Calculated properties

FePO4 (ferric phosphate) in C2221, #20, start: r²SCAN
functional: DFT (r2SCAN)
Eg (r2SCAN starting point of G0W0): 2.47 eV

LaCuO3 in R-3c, start: r²SCAN
functional: DFT (r2SCAN)
Eg (r2SCAN starting point of G0W0): 0.57 eV

Rb3FeF6 in Fm-3m, #225
functional: DFT (r2SCAN)
Eg (r2SCAN starting point of G0W0): 2.74 eV

CrVO3 in R32, #155, start: r²SCAN
functional: DFT (r2SCAN)
Eg (r2SCAN starting point of G0W0): 0.49 eV

beta-manganese dioxide, start: r²SCAN
functional: DFT (r2SCAN)
Eg (r2SCAN starting point of G0W0): 0.40 eV